{"formula": "Mg5PdZn2", "sg": "Fmmm, orthorhombic", "case": "silver-for-palladium substitution, 1 in 4", "xc": "rev-vdW-DF2", "remark": "doubtful", "DOS near EF (about ±0.4 eV) [states/eV per atom]": 0.311}
{"formula": "Ba3Ta2TiO9", "sg": "P-3m1", "case": "N substituting for O (next to 2 Ta), 1 in 27", "xc": "r2SCAN", "DOS near EF (about ±0.4 eV) [states/eV per atom]": 0.234}
{"formula": "Pd5InGe", "sg": "P4/mmm, tetragonal", "case": "gold-for-palladium substitution (12-fold site), 1 in 20", "xc": "PBEsol", "DOS near EF (about ±0.4 eV) [states/eV per atom]": 0.319}
{"formula": "La2Cu4Ge3As", "sg": "P4mm", "case": "Bi substituting for Ge (site 1 of 3), 1 in 9", "xc": "r2SCAN+SOC", "DOS near EF (about ±0.4 eV) [states/eV per atom]": 0.270}
{"formula": "TiMoSi3C5", "sg": "P3m1", "xc": "SG4", "DOS near EF (about ±0.4 eV) [states/eV per atom]": 0.339}
{"formula": "HfPtGe", "sg": "P-62m, hexagonal", "xc": "r2SCAN", "DOS near EF (about ±0.4 eV) [states/eV per atom]": 0.355}
{"formula": "Ca2La3Sn3", "sg": "P6_3/mcm, hexagonal", "case": "neutral hydrogen at an interstitial site, 32-atom cell", "xc": "optPBE-vdW", "DOS near EF (about ±0.4 eV) [states/eV per atom]": 0.490}
{"formula": "Sr2Zn5Sn3", "sg": "P4mm, tetragonal", "case": "neutral tin on the zinc site (next to 2 Sn and 2 Zn), 30-atom cell", "xc": "HSEsol", "DOS near EF (about ±0.4 eV) [states/eV per atom]": 0.208}
{"formula": "Fe3Co4", "sg": "R-3m, rhombohedral", "case": "copper-for-cobalt substitution (site 2 of 2), 1 in 16", "xc": "r2SCAN+rVV10", "DOS near EF (about ±0.4 eV) [states/eV per atom]": 0.464, "spin polarization ratio near the Fermi energy [%]": -47.69, "net μ_spin per cell [Bohr magnetons]": 62.28, "maximum atom-resolved spin moment [Bohr magnetons]": 3.055}
{"formula": "Hf3Cr3AsP2", "sg": "P-62m, hexagonal", "xc": "WC", "DOS near EF (about ±0.4 eV) [states/eV per atom]": 0.705}
{"formula": "V4CrMn3", "sg": "P4/mmm", "xc": "r2SCAN", "remark": "doubtful: the average over energy may be far from the value at the Fermi level itself, and can even change the other way", "DOS near EF (about ±0.4 eV) [states/eV per atom]": 0.524}
{"formula": "Ru3NiAl4", "sg": "I4/mmm, tetragonal", "case": "manganese-for-nickel substitution, 1 in 4", "xc": "PBEsol", "DOS near EF (about ±0.4 eV) [states/eV per atom]": 0.486, "spin polarization ratio near the Fermi energy [%]": -8.27, "net μ_spin per cell [Bohr magnetons]": 3.151, "maximum atom-resolved spin moment [Bohr magnetons]": 2.699}
{"formula": "BaRh2Zn", "sg": "R3m, rhombohedral", "xc": "r2SCAN", "DOS near EF (about ±0.4 eV) [states/eV per atom]": 0.808}
{"formula": "Sr3Ni4Cu4", "sg": "I-42m, tetragonal", "xc": "HSE06", "remark": "doubtful: the average over energy may be far from the value at the Fermi level itself, and can even change the other way", "DOS near EF (about ±0.4 eV) [states/eV per atom]": 0.257}
{"formula": "WPt6Ag", "sg": "P4/mmm, tetragonal", "case": "neutral platinum vacancy (next to 8 Pt and 4 W), 32-atom cell", "xc": "r2SCAN", "DOS near EF (about ±0.4 eV) [states/eV per atom]": 0.643}
{"formula": "A15 V3Pd", "sg": "Pm-3n", "case": "Ag substituting for Pd, 1 in 8", "xc": "AM05", "DOS near EF (about ±0.4 eV) [states/eV per atom]": 1.364}
{"formula": "θ-tantalum nitride", "sg": "P-6m2, hexagonal", "case": "cadmium-for-tantalum substitution, 1 in 18", "xc": "r2SCAN", "DOS near EF (about ±0.4 eV) [states/eV per atom]": 0.179}
{"formula": "Sr2Au4InSi3", "sg": "P-4m2, tetragonal", "case": "neutral silicon vacancy (4-fold site), 30-atom cell", "xc": "optPBE-vdW", "DOS near EF (about ±0.4 eV) [states/eV per atom]": 0.449}
{"formula": "ordered Hf0.25Zr0.5Ti0.25Se2", "sg": "P3m1, trigonal", "case": "scandium-for-zirconium substitution (site 1 of 2), 1 in 8", "xc": "rVV10", "DOS near EF (about ±0.4 eV) [states/eV per atom]": 0.232}
{"formula": "Sr2NiZn3Ga4", "sg": "C222", "case": "Hg substituting for Ga (site 1 of 3), 1 in 12", "xc": "PBEsol", "DOS near EF (about ±0.4 eV) [states/eV per atom]": 0.480}
{"formula": "VSnS3Te", "sg": "P3m1, trigonal", "case": "neutral interstitial sulfur, 24-atom cell", "xc": "r2SCAN", "DOS near EF (about ±0.4 eV) [states/eV per atom]": 0.304, "spin polarization ratio near the Fermi energy [%]": 48.06, "net μ_spin per cell [Bohr magnetons]": 7.604, "maximum atom-resolved spin moment [Bohr magnetons]": 1.921}
{"formula": "Sr2HfCoO6", "sg": "I4/mmm", "xc": "optPBE-vdW", "DOS near EF (about ±0.4 eV) [states/eV per atom]": 0.399, "spin polarization ratio near the Fermi energy [%]": -68.74, "maximum atom-resolved spin moment [Bohr magnetons]": 0.699}
{"formula": "ScPd2Pb", "sg": "Fm-3m", "xc": "LAK", "DOS near EF (about ±0.4 eV) [states/eV per atom]": 0.451}
{"formula": "MnPd6Al", "sg": "P4/mmm", "case": "neutral Pd vacancy (next to 4 Mn and 8 Pd), 32-atom cell", "xc": "r2SCAN", "DOS near EF (about ±0.4 eV) [states/eV per atom]": 0.726, "spin polarization ratio near the Fermi energy [%]": -4.11, "net μ_spin per cell [Bohr magnetons]": 18.4, "maximum atom-resolved spin moment [Bohr magnetons]": 4.253}